AM05 predicts that a neutral Zn-site vacancy (VZn) (site 1 of 3) in ordered Cd$_{0.5}$Zn$_{0.5}$Se (C2) (36-atom cell, chemical potentials of the pure elements) (remark: doubtful: it includes the strain energy of another functional's geometry) has a formation enthalpy of 3.2 eV.
GGA-PBEsol predicts that CrP2 (C2/m) has a calculated energy gap of 0.0 eV.
PBEsol+DMFT gives Ca2Fe2O4BrCl (Cm) a maximum dynamically screened moment of a d shell in the paramagnetic state of 4.710 μB and a maximum instantaneous local moment of a d shell of 4.736 μB.
r2SCAN meta-GGA predicts that Hf substituting for Y (8-fold site) in Y3SbO7 (Cmcm) (1 in 12) has a largest on-site spin moment of 0.194 μB.
GGA-PBEsol gives Ge substituting for Al in Hf3Rh2CuGaAl2 (Cm) (1 in 6) (remark: doubtful: the average over energy may be far from the value at the Fermi level itself, and can even change the other way) a N(E) within ~0.4 eV of E$_F$ of 0.364 states/eV per atom.
HSEsol predicts that the (010) surface of Ga2S3 (Cm) (7.3 Å film) (remark: doubtful: it includes the strain energy of another functional's geometry) has a surface energy per unit area of 0.4 J/m^2.
r2SCAN meta-GGA predicts that a neutral Zn-site vacancy (VZn) in AlZn (P4/nmm) (supercell of 32 atoms) (remark: doubtful) has a N(E) within ~0.4 eV of E$_F$ of 0.338 states/eV per atom.
r2SCAN meta-GGA gives the neutral H interstitial ($\mathrm{H_{i}}$) in Ru$_3$Sc$_3$Ge$_2$Si (P-62m) (supercell of 27 atoms) a largest atomic shift in the host crystal of 0.066 angstrom.
HSE06 hybrid DFT predicts that a neutral S-site vacancy (VS) (site 5 of 5) in a sheet of Mo$_2$WS$_5$Te (supercell of 27 atoms) (remark: doubtful) has a VBM depth below vacuum of 5.4 eV.
GGA-PBEsol gives SnMnSr$_3$O$_7$ (I4mm) (remark: not the ground state) a cell volume per atom of 13 Å³/atom.
r2SCAN+D3(BJ) predicts that the neutral N interstitial ($\mathrm{N_{i}}$) in arsenic (As) (P-3m1) (supercell of 36 atoms) has a largest atomic shift in the host crystal of 0.892 angstrom.
HISS gives the (11-20) facet of OsBaF$_6$ (R-3) (film 11.2 angstroms in thickness) an electron affinity of 4.6 eV.